{"formula": "MoF₆ adsorbed on bare bixbyite-structured Y₂O₃(111)", "case": "not dissociated, surface concentration 0.52E14 cm-2", "xc": "r2SCAN+rVV10", "remark": "not checked against measurements; at best metastable, as a reacted form is lower in r2SCAN+rVV10", "adsorption energy E_ads (negative = exothermic) [eV]": -3.32}
{"formula": "PtF₆ adsorbed on Si-terminated PtSi(011) (b < a < c) precovered with 17.7 Pt nm⁻²", "case": "1.58 nm² of surface per periodic cell", "xc": "optB88-vdW//rev-vdW-DF2", "remark": "the same calculation in rev-vdW-DF2 missed its lab check on clean surfaces", "E_ads (negative if bound) [eV]": -4.04}
{"formula": "MoF₅ on N(CH₃)₂-precovered (3.2 nm⁻²) Si-terminated tetragonal MoSi₂(112)", "case": "1.24 nm² of surface per periodic cell", "xc": "optB88-vdW//rev-vdW-DF2", "remark": "the same calculation in rev-vdW-DF2 missed its lab check on clean surfaces; an adsorbed state may be short-lived; it may split as it lands", "E_ads (negative if bound) [eV]": -2.91, "adsorption energy penalty vs. the clean surface (positive = weaker binding) [eV]": -0.04}
{"formula": "CH₃ on MeCp-covered Ru(0001) (MeCp coverage 1.9 nm⁻²)", "case": "1.59 nm² of surface per periodic cell", "xc": "RPBE//rev-vdW-DF2", "remark": "the same calculation in rev-vdW-DF2 missed its lab check on clean surfaces", "E_ads (negative if bound) [eV]": -1.55}
{"formula": "Ir(CH2CHCH2)3 adsorbed on Ir(111) precovered with 5.0 CH3C per nm²", "case": "1.61 nm² cell", "xc": "RPBE//rev-vdW-DF2", "remark": "the same calculation in rev-vdW-DF2 missed its lab check on clean surfaces", "E_ads (negative if bound) [eV]": 1.52}
{"formula": "I-precovered Mo(321) (6.3 I per nm²) with adsorbed SiH₄", "case": "1.11 nm² of surface per periodic cell", "xc": "r2SCAN+rVV10//rev-vdW-DF2", "remark": "the same calculation in rev-vdW-DF2 missed its lab check on clean surfaces; an adsorbed state may be short-lived; it may split as it lands", "E_ads (negative if bound) [eV]": -1.26}
{"formula": "Ni(CH₂CHCH₂)₂ adsorbed on the I-precovered (5.2 nm⁻²), Ni/Si-terminated NiSi(111) surface", "case": "1.16 nm² of surface per periodic cell", "xc": "r2SCAN+rVV10//rev-vdW-DF2", "remark": "the same calculation in rev-vdW-DF2 missed its lab check on clean surfaces; the layer rearranges into a higher form than its reference, and a lower one may exist", "E_ads (negative if bound) [eV]": -1.13, "adsorption energy penalty vs. the clean surface (positive = weaker binding) [eV]": 2.43}
{"formula": "AlMe2(OiPr) adsorbed on bare TiN(111), ending in Ti", "case": "not dissociated, surface concentration 1.08E14 cm-2", "xc": "r2SCAN+rVV10", "remark": "this method missed its lab check; the program warned about an electronic state; the slab's magnetism is unchecked; the slab's magnetism is probably much exaggerated; counts from the monomer, though the vapour can be largely dimers; at best metastable, as a reacted form is lower in r2SCAN+rVV10", "adsorption energy E_ads (negative = exothermic) [eV]": -2.96}
{"formula": "N₂/r-SnO₂(110) (clean)", "case": "not dissociated, surface concentration 0.78E14 cm-2", "xc": "r2SCAN+rVV10", "remark": "depends on the slab's thickness", "adsorption energy E_ads (negative = exothermic) [eV]": -0.42}
{"formula": "MoOBr₄ on Si-terminated Mo₅Si₃(110)", "xc": "r2SCAN+rVV10//rev-vdW-DF2", "remark": "the same calculation in rev-vdW-DF2 missed its lab check", "E_ads (negative if bound) [eV]": -4.22, "formation energy referenced to solid Mo and gas-phase HBr, H₂O and H₂ [eV]": -5.17}
{"formula": "CH3 adsorbed on Si-terminated NbSi2(10-12) precovered with 7.8 CH3 per nm²", "case": "1.53 nm² of surface per periodic cell", "xc": "RPBE//rev-vdW-DF2", "remark": "the same calculation in rev-vdW-DF2 missed its lab check on clean surfaces; the surface itself rearranges; the layer rearranges into a higher form than its reference, and a lower one may exist; may include a further rebuilding of the surface", "E_ads (negative if bound) [eV]": -1.09, "adsorption energy penalty vs. the clean surface (positive = weaker binding) [eV]": 0.94}
{"formula": "EtOH adsorbed on a free monolayer of MoSe2", "case": "not dissociated, surface concentration 0.66E14 cm-2", "xc": "rev-vdW-DF2//r2SCAN+rVV10", "remark": "not checked against measurements", "adsorption energy E_ads (negative = exothermic) [eV]": -0.26}
{"formula": "H₂O₂/GaAs(110) adsorption system with a bare substrate", "case": "not dissociated, surface concentration 0.74E14 cm-2", "xc": "RPBE-D3//r2SCAN+rVV10", "remark": "the same calculation in r2SCAN+rVV10 missed its lab check; at best metastable, as a reacted form is lower in r2SCAN+rVV10", "adsorption energy E_ads (negative = exothermic) [eV]": -0.66}
{"formula": "PH₃ on clean tetragonal SrTiO₃(001) with an outermost SrO layer", "case": "not dissociated, surface concentration 0.83E14 cm-2", "xc": "ωB97M-V//r2SCAN+rVV10", "remark": "not checked against measurements; the real surface's reconstruction is left out", "adsorption energy E_ads (negative = exothermic) [eV]": -0.40}
{"formula": "NiCp(NO) adsorbed on Al-terminated NiAl(100)", "xc": "rev-vdW-DF2", "remark": "this method missed its lab check; an adsorbate's ring lies on the surface, and has nearly left its metal", "E_ads (negative if bound) [eV]": -3.82, "ΔE_form, energy zero set by solid Ni and CH₄, NH₃, H₂O and H₂ gases [eV]": 5.37}
{"formula": "CHF₃/In₀.₅Ga₀.₅As(110) adsorption system with a bare substrate", "case": "not dissociated, surface concentration 0.69E14 cm-2", "xc": "RPBE-D3//r2SCAN+rVV10", "remark": "the same calculation in r2SCAN+rVV10 missed its lab check; the alloy is an ordered stand-in", "adsorption energy E_ads (negative = exothermic) [eV]": -0.16}
{"formula": "SiH3CH3 adsorbed on Si-terminated MnP-type RhSi(011) (axes b < a < c) precovered with 8.8 Cl per nm²", "case": "1.58 nm² cell", "xc": "r2SCAN+rVV10//rev-vdW-DF2", "remark": "the same calculation in rev-vdW-DF2 missed its lab check on clean surfaces; a pose with a barely broken bond is lower; an adsorbed state may be short-lived", "E_ads (negative if bound) [eV]": -0.26}
{"formula": "SiH₂Br₂ on Si-terminated ZrSi₂(021) (cell axes c < a < b)", "xc": "rev-vdW-DF2", "remark": "this method missed its lab check", "E_ads (negative if bound) [eV]": -0.54, "formation energy w.r.t. HBr(g) + SiH₄(g) + H₂(g) [eV]": -2.06}
{"formula": "Al(CH₃)BrCl adsorbed on Al-terminated D023-ZrAl₃(110)", "xc": "r2SCAN+rVV10//rev-vdW-DF2", "remark": "the same calculation in rev-vdW-DF2 missed its lab check", "E_ads (negative if bound) [eV]": -2.09, "ΔE_form, energy zero set by solid Al and HBr, CH₄, HCl and H₂ gases [eV]": -3.64}
{"formula": "NH2 adsorbed on α-cristobalite SiO2(101) with 4.9 NH2 per nm²", "case": "coverage 0.61 per nm², intact", "xc": "HSE06-D3//r2SCAN+rVV10", "remark": "not checked against measurements; the surface is metastable, as it has a lower form", "adsorption energy E_ads (negative = exothermic) [eV]": -0.41}
{"formula": "AlH3(N(CH3)3) adsorbed on Al-terminated γ-TiAl(110) precovered with 3.7 N(CH3)2 per nm²", "case": "1.37 nm² of surface per periodic cell", "xc": "optB88-vdW//rev-vdW-DF2", "remark": "the same calculation in rev-vdW-DF2 missed its lab check on clean surfaces; the layer rearranges into a higher form than its reference, and a lower one may exist; an adsorbed state may be short-lived", "E_ads (negative if bound) [eV]": -1.30, "adsorption energy penalty vs. the clean surface (positive = weaker binding) [eV]": 0.52}
{"formula": "SiH₂I₂ on Si-terminated CoSi₂(111) with 1.3 iPr-amd nm⁻² preadsorbed", "case": "1.49 nm² cell, iPr-amd: N,N'-diisopropylacetamidinate", "xc": "r2SCAN+rVV10//rev-vdW-DF2", "remark": "the same calculation in rev-vdW-DF2 missed its lab check on clean surfaces", "E_ads (negative if bound) [eV]": -0.53}
{"formula": "RuO₄ on a free-standing WS₂ monolayer", "case": "not dissociated, surface concentration 0.72E14 cm-2", "xc": "r2SCAN+rVV10", "remark": "not checked against measurements", "adsorption energy E_ads (negative = exothermic) [eV]": -0.40}
{"formula": "SiH₃N(CH₃)₂ on Co/Si-terminated CoSi(100) with 4.3 preadsorbed PF₃ per nm²", "case": "1.17 nm² of surface per periodic cell", "xc": "rev-vdW-DF2", "remark": "this method missed its lab check on clean surfaces; an adsorbed state may be short-lived", "E_ads (negative if bound) [eV]": -1.21}